Calculations on N on O's site in rutile GeO2 (space group P42/mnm) (charge 0, spin 1/2, about C2v symmetry, nucleus: Ge with 5 O at 1.86 to 1.92 Å and 1 N at 1.91 Å, 1.91 Å from the atom with the most spin, mean of 2 alike) with DD-PBE0 on HSE06 geometries yield a C_Q(⁷³Ge) of 33.6 MHz and a local spin population from Voronoi analysis of -0.006 electrons.